Q: What does r²SCAN+rVV10 give for the band of the O-H stretch of weakly hydrogen-bonded OH bonded to Si (2 modes per cell) at the reacting site after the step O-H* + O-MoCl4* → (O)2MoCl3* + HCl (earlier: MoCl5 binds at O-H and loses Cl as HCl) on amorphous SiO2 with 4.1 OH per nm² (1.5 nm² cell) (remark: such values missed their lab check in r2SCAN+rVV10; one small patch, and a learned potential made the glass; the product may have lower forms)?
A: The harmonic wavenumber (intensity-weighted mean) is 3700 cm-1 and the harmonic wavenumber with D in place of H is 2697 cm-1.

Q: What does PBEsol on HSE06 geometries give for B on C's site in 3C-SiC (F-43m) (3C polytype, charge +1, spin 1, about C3v symmetry, nucleus: Si with 3 C at 1.89 Å and 1 B at 1.93 Å, 1.93 Å from the atom with the most spin) (remark: the ground state is unsure)?
A: The net spin on the atom (in its Voronoi cell) is 0.009 electrons.

Q: What does RPBE ΔSCF on r²SCAN+rVV10 geometries give for a surface Ru atom (bonded to 6 Al and 4 Ru, and to 2 F of the adsorbate; 0.1 Å above the adsorbate-free surface's top heavy atom) beside reacted hexafluorobutadiene (split into 3 × F (on Al and Ru) and C4F3 (on Al and Ru)) on bare RuAl (110) substrate (adsorbed at an areal density of 1.00/nm²) (remark: its lab check passed, but had no case like this; other products may be lower)?
A: The core-level Ru 3d5/2 binding-energy shift (relative to the substrate's own line) is 0.04 eV.

Task: estimate the transition-state theory on PBE0-D3(BJ) result for the gas-phase reaction Ga(NMe2) → GaH + MeN=CH2 (remark: not checked against measurements; the saddle lies below the separated products).
Answer: log10 of the high-pressure rate constant in s⁻¹ (200 °C) -3.1, log10 of the high-pressure rate constant in s⁻¹ (300 °C) -0.1 and log10 of the high-pressure rate constant in s⁻¹ (400 °C) 2.0

Task: estimate the DFT-r2SCAN result for a Zn atom (bonded to 4 O; 2.49 Å from the defect) at an O vacancy holding two H (charge 0; as two H on metals; the missing O was bonded to 1 In, 1 Ga and 2 Zn; nearest metals Ga at 1.8 Å, Zn at 1.8 Å, Zn at 2.5 Å, In at 2.9 Å and Zn at 3.5 Å) in amorphous InGaZnO_x (In/Ga/Zn molar ratio 1/3/6) (remark: such values missed their lab check; a learned potential made the glass; includes a lasting rearrangement of the glass).
Answer: quadrupole coupling C_Q of ⁶⁷Zn -18.0 MHz and field-gradient asymmetry η 0.67

Task: estimate the r²SCAN ΔSCF on r²SCAN+rVV10 geometries result for a Cl atom (bonded to Ga, and to Si of the surface; one of 2 alike) of intact adsorbed GaCl3 on bare Si(100) p(2×2) surface with tilted dimers (adsorbed at an areal density of 0.85/nm²) (remark: its lab check passed, but had no case like this; partly dissociated, with a bond stretched by over 18%; at best metastable, as a reacted form is lower).
Answer: core-level Cl 2p3/2 binding energy (from the vacuum level of the adsorbate-free surface, calibrated to one measured line) 204.27 eV

Q: What does r²SCAN+rVV10 give for the reaction OH* + EtSH → SEt* + H2O (surface group's replacement) on hydroxylated MgO(111) at a bridging OH density of 13.1 nm⁻² (slab model with a 0.91 nm² lateral cell) (remark: not checked against measurements)?
A: The adsorption energy before reaction (negative if bound) is -0.43 eV.

Q: What does HSE06 on r²SCAN geometries give for a Zn atom (bonded to 4 O; 3.76 Å from the defect) at an O vacancy holding one H (charge +1; as H on metal; the missing O was bonded to 1 Ga and 3 Zn; nearest metals Ga at 1.9 Å, Zn at 2.1 Å, Zn at 2.7 Å, Zn at 3.3 Å and Zn at 3.4 Å) in underdense amorphous InGaZnO₄ of density 5.53 g/cm³ (remark: such values missed their lab check; a learned potential made the glass; the sign means little, as η is near 1)?
A: The quadrupole coupling C_Q of ⁶⁷Zn is 27.0 MHz.

Q: What does a mean-field microkinetic model on rev-vdW-DF2 (worse than guessing on published processes) give for ruthenium growth on Ru(0001) by thermal ALD with sequential pulses of Ru(COD)(CO)₃ and H₂O (doses: 10 Pa for 2 s then 100 Pa for 10 s, with 5 s purges, cod: 1,5-cyclooctadiene) (remark: this model missed its lab check; the model has no sink for the precursor's carbon, so any that stays limits growth; self-limited growth)?
A: The net Ru growth per cycle (400 °C) is 2.2 atoms/nm².

Task: estimate the r²SCAN+rVV10 result for the polar Pca2₁ phase of ZrO₂ with 3.12 cat.% Ca and compensating vacancies on 1.56% of O sites (coherent with the (111) plane of the polar phase at -3% biaxial strain, in its own most stable orientation, one SQS supercell (Zr₃₁CaO₆₃)).
Answer: effective coordination number of Ca 6.1, mean bond length of Ca 2.284 Å, effective coordination number of Zr 6.6, mean bond length of Zr 2.122 Å, effective coordination number of O 3.4 and mean bond length of O 2.124 Å

Q: What does HSE06 on r²SCAN geometries give for an In atom (bonded to 6 O; 3.81 Å from the defect) at an O vacancy holding one H (charge +1; as H on metal; the missing O was bonded to 1 In, 2 Ga and 1 Zn; nearest metals Ga at 1.8 Å, In at 2.0 Å, Ga at 2.5 Å, Zn at 2.6 Å and Ga at 3.7 Å) in amorphous InGaZnO_x (In/Ga/Zn molar ratio 1/2/1) (remark: such values missed their lab check, which had only other elements; a learned potential made the glass)?
A: The quadrupole coupling C_Q of ¹¹⁵In is -118 MHz.

Task: estimate the detailed balance with unit sticking on RPBE//rev-vdW-DF2 result for a HI surface species on ScSi(010) with Sc and Si in the topmost layer (axis lengths c < a < b) (remark: the same calculation in rev-vdW-DF2 missed its lab check on binding energies).
Answer: log10 of the desorption rate constant in s⁻¹ (200 °C) 12.7, log10 of the desorption rate constant in s⁻¹ (300 °C) 13.0 and log10 of the desorption rate constant in s⁻¹ (400 °C) 13.2

Q: What does DFT (LDA) give for non-polar orthorhombic (Pbcn) HfO2 with Se on 6.25% of the anion sites (Hf₃₂O₆₀Se₄ periodic cell, no epitaxial constraint, relaxed lattice) (remark: not checked against measurements)?
A: The shortest edge of the pseudocubic cell is 5.016 Å, the middle edge of the pseudocubic cell is 5.178 Å and the longest edge of the pseudocubic cell is 5.624 Å.

Task: estimate the a mean-field microkinetic model on r²SCAN+rVV10//rev-vdW-DF2 (worse than guessing on published processes) result for thermal ALD, film: Mo₃Si, starting surface: Mo₃Si(110), Si-terminated, pulse sequence: MoCl₅, SiH₄, H₂ (doses: 10 Pa for 2 s then 100 Pa for 10 s then 100 Pa for 10 s, with 5 s purges) (remark: this model missed its lab check; some by-products' volatility is assumed; self-limited growth, off the film's composition; the amount may depend on the film's assumed reach).
Answer: net Mo growth per cycle (300 °C) 0.35 atoms/nm², net Si growth per cycle (300 °C) 0.71 atoms/nm², net Mo growth per cycle (400 °C) 2.9 atoms/nm² and net Si growth per cycle (400 °C) 5.9 atoms/nm²

Task: estimate the rev-vdW-DF2 result for Si(nPr)Cl3 adsorbed on bare W(110) (undissociated, 0.88 molecules/nm²) (remark: at best metastable, as a reacted form is lower in r2SCAN+rVV10).
Answer: shortest bond from adsorbate Cl to surface W 2.72 Å

Task: estimate the RPBE result for three-coordinated Si bonded to one Ge, one O and one Si near the interface of HfO₂/SiO₂ on Si₀.₇₅Ge₀.₂₅(001) biaxially strained to Si (0.6 Å into the Si0.75Ge0.25 from interface 1, the upper (001) face of Si0.75Ge0.25 against SiO2, total charge 0, reaction: Si-H + H2O → Si-OH + H2) (remark: one path at one site in one model; the products have a lower arrangement; not checked against measurements).
Answer: reverse barrier 1.37 eV and reaction energy (final less initial state) 1.87 eV